A surface O atom (bonded to 2 Hf, and to C of the adsorbate; level with the adsorbate-free surface's top heavy atom) beside intact adsorbed acetone on clean monoclinic HfO2(-111) slab (areal coverage of 0.76 per square nanometer) was studied in r2SCAN ΔSCF on r2SCAN+rVV10 geometries (remark: its lab check passed, but had no case like this; a bond of the surface opens), where its O 1s binding energy (referenced to the vacuum level of the adsorbate-free surface, calibrated to one measured line) equals 536.53 eV, its O 1s core-level shift with respect to the substrate line equals 1.05 eV, its initial-state part of BE(O 1s) − BE(substrate O 1s) equals 0.61 eV and its final-state (screening) contribution to the O 1s binding energy shift from the substrate line equals 0.44 eV.